DFT results

crystal & symmetry & system & theory & remark & highest optical phonon frequency at Γ [1/cm] \\
\hline
KBeAs & P-6m2 & in the KBeP lattice & GGA-PBEsol & without LO-TO splitting & 638 \\